First-principles data

Calculations on B-terminated aluminium diboride-type TiB2(0001) with an Au(111) overlayer with r2SCAN+rVV10 yield a work of separation of 3.00 J m⁻², an angle of contact of 0 deg and a film–substrate separation of 2.09 Å.